First-principles data

compound & symmetry & system & functional & nuclear quadrupole coupling constant C$_Q$ of ⁷³Ge [MHz] & η & spin-up minus spin-down electron count in the atom's Voronoi cell [electrons] & local s-channel spin population (PAW-sphere projection) [electrons] & l = 1 component of the spin population in the atom's PAW sphere [electrons] \\
\hline
α-quartz GeO$_2$ & P3$_1$21 & Si-Al pair ($\mathrm{Si_{Ge}}$–$\mathrm{Al_{Ge}}$), charge +1, spin 1, about C1 symmetry, nucleus: Ge with 4 O at 1.71 to 1.86 Å, 1.86 Å from the atom with the most spin & HSE & -57.9 & 0.18 & -0.011 & -0.004 & -0.012 \\